Simulation summary

crystal  space group  case  theory  remark  result
Cu₄Ge  I4/m  -  optB86b-vdW  -  density of states within about 0.4 eV of the Fermi level 0.274 states/eV per atom
AuGeAs₂  I-42d  Ag substitutional on Au (Ag(Au)), 1 of 8 replaced  r2SCAN meta-GGA  -  density of states within about 0.4 eV of the Fermi level 0.406 states/eV per atom
BaPdGa₆  P4/mmm  -  r2SCAN meta-GGA  -  density of states within about 0.4 eV of the Fermi level 0.297 states/eV per atom
Sc₄GeSe₃  I4/mmm  neutral N in an interstitial position (Nᵢ), 32-atom supercell  r2SCAN meta-GGA  -  density of states within about 0.4 eV of the Fermi level 0.363 states/eV per atom
Ti₅AlPb₂  I4/mcm  -  DFT (PBEsol)  -  density of states within about 0.4 eV of the Fermi level 1.136 states/eV per atom
HfZr2Pt2NiAl3  Amm2  -  r2SCAN+rVV10  -  density of states within about 0.4 eV of the Fermi level 0.365 states/eV per atom
Mg₃La₄Ge  P4/mmm  Pb substitutional on Mg (Pb(Mg)) (14-fold site), 1 of 12 replaced  mBEEF  -  density of states within about 0.4 eV of the Fermi level 0.877 states/eV per atom
Y₄C₂Te  P2₁/m  P substitutional on Te (P(Te)), 1 of 4 replaced  DFT-LDA  -  density of states within about 0.4 eV of the Fermi level 0.516 states/eV per atom
La₆As₂P₃Se  P-1  neutral H in an interstitial position (Hᵢ), 36-atom supercell  DFT (PBEsol)  -  density of states within about 0.4 eV of the Fermi level 0.198 states/eV per atom
Ca₄Bi₂Sb  I-42d  In substitutional on Bi (In(Bi)), 1 of 8 replaced  DFT (PBEsol)  -  density of states within about 0.4 eV of the Fermi level 0.303 states/eV per atom
YAg4Al8  C2/m  neutral Ag vacancy, 26-atom cell  SCAN  -  density of states within about 0.4 eV of the Fermi level 0.298 states/eV per atom
Hf₃Ta₂NbN₆  P3m1  neutral Nb vacancy (V(Nb)), 48-atom supercell  HISS  -  density of states within about 0.4 eV of the Fermi level 0.172 states/eV per atom
rock-salt chromium nitride  Fm-3m  Hf substitutional on Cr (Hf(Cr)), with 12.5% hafnium  DFT-LDA  not the ground state; doubtful  density of states within about 0.4 eV of the Fermi level 0.791 states/eV per atom; spin polarisation near the Fermi level 46.15 %; net spin moment of the cell 11.49 μB; largest spin moment on one atom 1.891 μB
Y₄AgZn  P4/mmm  neutral Y vacancy (V(Y)) (next to 4 Zn), 24-atom supercell  r2SCAN meta-GGA  -  density of states within about 0.4 eV of the Fermi level 1.066 states/eV per atom
RuB₂ (ruthenium diboride)  Pmmn  C substitutional on B (C(B)), 1 of 16 replaced  HSE06 hybrid DFT  -  density of states within about 0.4 eV of the Fermi level 0.178 states/eV per atom
GeCr₂VSe₆  R3  neutral vanadium vacancy (Vac(V)), 40-atom supercell  HSE06 hybrid DFT  -  density of states within about 0.4 eV of the Fermi level 0.055 states/eV per atom; spin polarisation near the Fermi level 1.32 %; net spin moment of the cell 29 μB; largest spin moment on one atom 3.180 μB